{"compound": "monoclinic zirconia", "space_group": "P2_1/c", "system": "C incorporated on the O sublattice adjacent to Ge incorporated on the Zr sublattice, charge -1, spin 1/2, on the O site with 4 Zr at a mean 2.21 Å, about C1 symmetry, nucleus: Zr with 6 O at 2.05 to 2.30 Å and 1 C at 2.37 Å, 2.37 Å from the atom with the most spin", "method": "HSE06", "remark": "this charge is never the stable one", "f-projected spin magnetization within the atom's PAW sphere [electrons]": 0.001}
{"compound": "amorphous GaZnO_x (Ga/Zn = 1/5)", "system": "Ga atom (bonded to 4 O at 1.83 to 1.88 Å), defect-free, quenched sample 3", "method": "HSE06 on r2SCAN geometries", "remark": "such values missed their lab check; a learned potential made the glass", "C_Q(⁷¹Ga) [MHz]": 16.2}